Calculated properties

Crystal, Space group, Case, Method, Remark, Result
Ti2N, #136, "Cl bound to the Ti vacancy, Cl coordinated by 5 Ti and 4 N, vacancy formation energy included, Cl from HCl releasing H2, removed Ti referenced to elemental Ti", DFT-r2SCAN, not checked against measurements, heat of solution without zero-point correction 3.84 eV; dissolution energy including zero-point vibrational energy 3.85 eV
a-ZnSnO3, -, "one H2 molecule, lowest-energy interstitial site of one cell, centre 2.42 Å from the nearest pristine host atom, shortest contact with the host H···O 2.18 Å", rev-vdW-DF2 on r²SCAN+rVV10 geometries, "not checked against measurements; a learned potential made the glass; for the intact gas, which may also react with the glass", incorporation energy relative to the isolated gas species (negative if bound) 0.15 eV
amorphous SiOₓ with x = 1.5 (modelled as Si44O66), -, "one triplet O2 molecule, at one cell's lowest site, centred 2.99 Å from the nearest atom of the undisturbed glass, closest contact O to O 2.99 Å", r²SCAN+rVV10, not checked against measurements; the glass is a bond-switching model; the search can miss sites where the gas takes an electron or reacts, incorporation energy relative to the isolated gas species (negative if bound) -0.32 eV; E_sol(with ZPE) − E_sol(without ZPE) 0.02 eV
a-Al3O3N, -, "one N2 molecule, lowest-energy interstitial site of one cell, centre 2.53 Å from the nearest pristine host atom, shortest contact with the host N···O 2.59 Å", PBE0-D3(BJ) on r²SCAN+rVV10 geometries, "not checked against measurements; a learned potential made the glass; bonds of the glass change; for the intact gas, which may also react with the glass", incorporation energy relative to the isolated gas species (negative if bound) 1.06 eV
TiN, #225, "La substituting for Ti (LaTi), element-rich limits at μi = μi(pure element) or where a vacancy formation energy reaches zero, other compounds neglected", RPBE on r²SCAN geometries, not checked against measurements, "La impurity formation energy in the Ti-rich limit, referenced to bulk La 3.42 eV; La impurity formation energy in the N-rich limit, referenced to bulk La 1.66 eV"
Ir_i in amorphous GeSe, -, "net charge +2, Fermi energy at midgap, cell average over ground-state sites", DD-PBE0 on r²SCAN geometries, not checked against measurements; a learned potential made the glass; charge or spin leaves the guest in some cells, solution energy relative to a free iridium atom -7.08 eV
Ni2Al3, #164, "vanadium substituting for Al, most favorable crystallographically distinct site", RPBE on r²SCAN geometries, not checked against measurements, "V impurity formation energy, referenced to bulk V and bulk Al 1.58 eV"
Mo3Al, Pm-3n, Zr on Al's site, RPBE on r²SCAN geometries, not checked against measurements, "Zr impurity formation energy, referenced to bulk Zr and bulk Al 1.91 eV"
ZrN, Fm-3m, "Ir on Zr's site, rich limits set by the pure elements or spontaneous vacancies, ignoring other compounds", RPBE on r²SCAN geometries, not checked against measurements, "Ir impurity formation energy in the Zr-rich limit, referenced to bulk Ir 4.77 eV; Ir impurity formation energy in the N-rich limit, referenced to bulk Ir 2.80 eV"
extra Ni atom in ordinary-density amorphous SiO2 built by bond switching, -, "charge state q = 0, lowest-energy site per supercell, averaged over supercells", r²SCAN+rVV10 on r²SCAN geometries, not checked against measurements; the glass is a bond-switching model, incorporation energy with respect to bulk Ni 2.87 eV; solution energy relative to a free nickel atom -1.98 eV
Ta5N6, #193, "H interstitial (H_{i}), lowest-energy site, H coordinated by 1 N, host N pushed off lattice sites, relative to H2 gas", PBEsol on rescaled r²SCAN geometries, "not checked against measurements; the real crystal is probably full of vacancies, unlike this ideal one", heat of solution without zero-point correction 0.67 eV; energy of dissolution (r2SCAN ZPVE included) 0.88 eV
Ti2CN, #141, "Ga substituting for Ti (GaTi), ordered phase of the alloy", RPBE on r²SCAN geometries, not checked against measurements, "Ga impurity formation energy, referenced to bulk Ga and bulk Ti 4.50 eV"
TaN, #187, Cd substituting for Ta (CdTa), RPBE on r²SCAN geometries, not checked against measurements; a structure wasn't relaxed in its final electronic state, "Cd impurity formation energy, referenced to bulk Cd and bulk Ta 5.23 eV"
Rh, #225, Os substitutional (OsRh), PBEsol on r²SCAN geometries, not checked against measurements, heat of solution of Os from bulk osmium 0.04 eV
TiC, #225, "Os substituting for Ti (OsTi), element-rich limits at μi = μi(pure element) or where a vacancy formation energy reaches zero, other compounds neglected", optB86b-vdW on r²SCAN geometries, not checked against measurements, "Os impurity formation energy in the Ti-rich limit, referenced to bulk Os 2.08 eV; Os impurity formation energy in the C-rich limit, referenced to bulk Os 1.22 eV"
Zr, #194, "F interstitial (F_{i}), lowest-energy site, F coordinated by 6 Zr, relative to gas-phase F2", PBEsol on rescaled r²SCAN geometries, not checked against measurements, heat of solution without zero-point correction -3.76 eV; energy of dissolution (r2SCAN ZPVE included) -3.74 eV
V2N, P-31m, Si on V's site, optB86b-vdW on r²SCAN geometries, not checked against measurements, "Si impurity formation energy, referenced to bulk Si and bulk V 2.53 eV"
a-GeS2, -, "one Kr atom, lowest-energy interstitial site of one cell, centre 3.19 Å from the nearest pristine host atom, shortest contact with the host Kr···Ge 3.41 Å", rev-vdW-DF2 on r²SCAN+rVV10 geometries, not checked against measurements; a learned potential made the glass, incorporation energy relative to the isolated gas species (negative if bound) -0.15 eV
cubic RhAl, Pm-3m, substitutional Bi on the Al site, PBEsol on r²SCAN geometries, not checked against measurements, "Bi impurity formation energy, referenced to bulk Bi and bulk Al 4.79 eV"
NbAl3, #139, "Cl interstitial (Cl_{i}), most stable position, Cl coordination: 5 Al + 1 Nb, Cl source: Cl2(g)", DFT-r2SCAN, not checked against measurements, heat of solution without zero-point correction 5.19 eV; dissolution energy including zero-point vibrational energy 5.23 eV
NbB2, #191, Al interstitial (Al_{i}), PBEsol on r²SCAN geometries, not checked against measurements; it pushes an atom of B off its site, heat of solution of Al from bulk aluminum 8.21 eV
Bi_i in amorphous La2O3, -, "net charge +3, Fermi energy at midgap, cell average over ground-state sites", r²SCAN+rVV10 on r²SCAN geometries, not checked against measurements; a learned potential made the glass; the glass settled further in some cells, incorporation energy with respect to bulk Bi 0.17 eV; solution energy relative to a free bismuth atom -2.37 eV
TiAlN2, #141, "Be substituting for N (BeN), ordered phase of the alloy", optB86b-vdW on r²SCAN geometries, not checked against measurements, "Be impurity formation energy, referenced to bulk Be and N2 6.86 eV"
AuAl2, #225, K substituting for Al (KAl), DFT-r2SCAN, not checked against measurements; may not be converged with the cell's size, "K impurity formation energy, referenced to bulk K and bulk Al 3.32 eV"